Computed values

Calculations on Zn on Ga's site next to interstitial H in InGaZnO4 in P2/m (with its cations ordered, net spin 1 μB at charge +1 and 0 μB at charge 0) with HSE06 + one-dimensional multiphonon theory (remark: other routes probably dominate; such values missed their lab check badly, and real capture can be far faster) yield a direct MPE electron capture cross section at room temperature (initial charge +1) of 1.1e-23 cm², a direct MPE electron capture cross section at 450 K (initial charge +1) of 3.3e-22 cm², an electron trapping coefficient at room temperature via direct multiphonon emission, trap charge state +1 prior to capture of 2.6e-16 cm³/s and a thermal activation energy of σ_n near 300 K, electron capture at q = +1 of 0.21 eV.

With DD-r2SCAN + one-dimensional multiphonon theory with HSE06 coupling, we obtain for the Sc_Ga–Hᵢ pair in GaN (total magnetic moment 1 μB for q = 0 and 0 μB for q = -1) (remark: one charge is never the lowest (negative U); the pair isn't bound at some charges; such values missed their lab check badly, and real capture can be far faster) a direct MPE electron capture cross section at room temperature (initial charge 0) of 2.1e-15 cm².

Calculations on the O_C–V_Si pair in 4H-SiC (hk pair with h on the C sublattice and k on the Si sublattice, net magnetic moment 1 μB when the charge is -1 and 0 μB when it is -2) with DD-r2SCAN + one-dimensional multiphonon theory with HSE06 coupling (remark: such values missed their lab check badly, and real capture can be far faster) yield a direct MPE electron capture cross section at room temperature (initial charge -1) of 1.2e-19 cm².

With HSE06 + one-dimensional multiphonon theory, we obtain for the point defect Cr_Hf in monoclinic HfO₂ in P2₁/c (total magnetic moment 1 μB for q = +1 and 2 μB for q = 0) (remark: the host also self-traps holes; such values missed their lab check badly, and real capture can be far faster) a σ_p(T = 300 K) for direct multiphonon capture of a hole at a defect of charge 0 of 6.2e-16 cm², a σ_p(T = 150 K) for direct multiphonon capture of a hole at a defect of charge 0 of 8e-16 cm², a σ_p(T = 450 K) for direct multiphonon capture of a hole at a defect of charge 0 of 5.3e-16 cm², a hole capture coefficient C_p at room temperature by direct multiphonon capture, initial charge state 0 of 4.1e-09 cm³/s and an activation energy of the hole capture cross section near 300 K for charge state 0 of -0.01 eV.